(112̄0)-oriented ordered In₀.₇₅Al₀.₂₅P surface (P3m1), 4.1 Å film / DFT-PBEsol / surface energy σ 0.57 J/m2
2H-SnS₂ (P3̄m1), two-dimensional (2D) nanosheet, 2 layers / PBE0@PBE / computed band gap 2.90 eV [experiment: SnS2 (P-3m1): band gap = 2.27 eV (monolayer)]
(111)-oriented L12 LiAl₃ surface, 20.9 Å film / DFT-r2SCAN / surface energy σ 0.86 J/m2
WMo₂VS₆O₂ (Cm) / DFT-r2SCAN / average DOS within approximately ±0.4 eV of the Fermi level 0.155 states/eV per atom
SrSi2 (P4132), (001) surface, 8.2 Å film / DFT-PBE / surface energy σ 0.83 J/m2
PbBi₂Te₄ (lead bismuth telluride) (R3m), two-dimensional (2D) nanosheet, 1 layer / DFT-HSE06 (remark: doubtful: the step to a band edge, which was taken from another method's bands, may not hold here) / ionization potential 5.72 eV
Ge₂Sb₂Te₅ (Cm) / DFT-PBE / average volume per atom 32.2 Å³/atom
VCrCl₆ (vanadium chromium chloride), two-dimensional (2D) nanosheet / SevenNet-l3i5 (machine-learned potential) (remark: doubtful: the cell and its end members may not have kept one structure) / mixing energy relative to isostructural CrCl₃ and VCl₃ sheets 2.486 meV/atom
ordered Ge₀.₇Si₀.₃ (R3m), manganese-for-silicon substitution (MnSi) (site 2 of 3), 16.7% Mn / DFT-r2SCAN / computed energy separation between the highest filled and lowest empty states 0.000 eV
TiSi (titanium silicide) (Cmmm), (010) face, 4.2 Å film / PET-OMAD-S (machine-learned potential) / surface energy σ 1.25 J/m2
intermetallic RuIr (P6̄m2) / DFT-PBEsol / formation energy per atom -0.02 eV atom⁻¹
ordered Hf₀.₅Zr₀.₅TaNbN₃ (Cm) / DFT (LDA) / average DOS within approximately ±0.4 eV of the Fermi level 0.325 states/eV per atom